DFT results

## interstitial O in amorphous In-Ga-Zn oxide (In:Ga:Zn = 1:4:1), charge 0, as a peroxide ion, with O bonded to Ga at 1.91 Å, Zn at 1.94 Å, and O bonded to Ga at 1.86 Å, In at 2.26 Å
DFT-r2SCAN results
remark: a learned potential made the glass
bond length d(O-O): 1.468 angstrom
highest defect-mode frequency in the harmonic, fixed-host approximation: 906 cm⁻¹
mean Bader atomic charge QB of the specified O atoms: -0.70 e

## the fcc Rh(001) / fcc Ir(001) junction, listed from the bottom up, strained by up to 0.6%, close-packed rows parallel
DFT-r2SCAN results
remark: an idealized interface
Rh–Ir interlayer distance (Rh below, Ir above): 1.90 angstrom
closest Rh–Ir contact between the rhodium below and the iridium above: 2.70 angstrom

## the gas-phase oxygen transfer MoO2Br2 + CO → MoOBr2 + CO2
PBE0-D3(BJ)//ωB97X-D3(BJ) results
remark: the same calculation in ωB97M-V missed its lab check on activation energies
ΔH‡ (298 K, singlet path, vs. separated reactants): 96.6 kJ/mol

## oxygen vacancy near the a-HfO2/a-Al2O3 interface, 0.9 Å into the amorphous Al2O3 from interface 1, total charge 0, reaction: the O vacancy + H2 → 2 H on its cations
DFT-HSE06 results
remark: one path at one site in one model; the products have a lower arrangement; not checked against measurements
EFS − E(site⁰) − E(H2, gas): -0.29 eV

## amorphous-phase InGaZnO4, O atom (bonded to 3 In and 1 Zn; 2.73 Å from the defect) at an O vacancy (charge +2; the missing O was bonded to 2 In and 2 Zn; nearest metals Zn at 2.2 Å, In at 2.4 Å, In at 2.4 Å, Ga at 3.0 Å and Zn at 3.5 Å)
DFT-r2SCAN results
remark: not checked against measurements; a learned potential made the glass; includes a lasting rearrangement of the glass; without the cell's charged background, about 0.2 eV higher per unit of positive charge; with the core hole its sign may differ
initial-state contribution to the O 1s binding energy shift from the average over O atoms in the defect-free film: 0.02 eV
change in the atom's initial-state O 1s binding energy on introducing the defect: 0.19 eV

## amorphous In-Ga-Zn oxide (In:Ga:Zn = 1:3:2), O atom (bonded to 2 Ga and 1 Zn; 2.44 Å from the defect) at interstitial H (charge +1; as a hydroxyl; nearest metals Ga at 2.4 Å, Zn at 2.5 Å, Zn at 2.8 Å, Zn at 2.9 Å and Zn at 2.9 Å)
LAK on r2SCAN geometries results
remark: such values missed their lab check; a learned potential made the glass
oxygen-17 quadrupolar coupling C_Q: 4.87 MHz

## amorphous-phase Ga2O3, O atom (bonded to 3 Ga; 3.43 Å from the defect) at an O vacancy (charge 0; the missing O was bonded to 2 Ga; nearest metals Ga at 1.3 Å, Ga at 1.6 Å, Ga at 3.0 Å, Ga at 3.5 Å and Ga at 3.7 Å)
HSE06 on r2SCAN geometries results
remark: such values missed their lab check; a learned potential made the glass; includes a lasting rearrangement of the glass; the sign means little, as η is near 1
oxygen-17 quadrupolar coupling C_Q: -4.72 MHz

## cubic tungsten in #229, under a constant hydrostatic pressure of 4 GPa, in tension along [100], other stresses relaxed, stress and strain counted from the hydrostatic state
DFT-r2SCAN results
strain enthalpy at 1% tensile strain: 2.3 meV atom⁻¹
strain enthalpy at 2.5% tensile strain: 13.7 meV atom⁻¹
strain enthalpy at 5% tensile strain: 50.7 meV atom⁻¹
strain enthalpy at 7.5% tensile strain: 105.8 meV atom⁻¹
strain enthalpy at 10% tensile strain: 173.4 meV atom⁻¹
strain enthalpy at 12.5% tensile strain: 246.0 meV atom⁻¹